Computed values

crystal & symmetry & method & remark & intrinsic conductivity per unit relaxation time (σ/τ) at room temperature [×10¹⁸ per Ω m s] & intrinsic conductivity per unit relaxation time (σ/τ) at T = 600 K [×10¹⁸ per Ω m s] & intrinsic conductivity per unit relaxation time (σ/τ) at T = 900 K [×10¹⁸ per Ω m s] \\
\hline
ordered Hg$_{0.25}$Cd$_{0.75}$O & Pmn2$_{1}$, No. 31 & r2SCAN + SOC & The undoped crystal's own electrons and holes change the coefficient by 10 μV/K or more up to 10²⁰ per cm³ at 300 K, up to 10²⁰ at 600 K and up to 10²¹ at 900 K, and the second set's often at heavier doping and lower temperature too. Those values, of which some even have their sign reversed, hang on the gap, and on giving electrons and holes the same relaxation time. r2SCAN usually makes a gap too narrow. HSE06 gives these bands a gap of 0.56 eV & 1.1 & 3.0 & 5.4 \\
Tm$_{2}$NiAs$_{2}$ & P6$_{3}$/mmc, No. 194 & r2SCAN + SOC & The undoped crystal's own electrons and holes change the coefficient by 10 μV/K or more up to 10²¹ per cm³ at 300 K, up to 10²¹ at 600 K and up to 10²¹ at 900 K, and the second set's often at heavier doping and lower temperature too. Those values, of which some even have their sign reversed, hang on the overlap, and on giving electrons and holes the same relaxation time. r2SCAN can close a real gap. In the DFT code and without spin-orbit coupling, HSE06 gives these bands no gap & 88 & 92 & 96 \\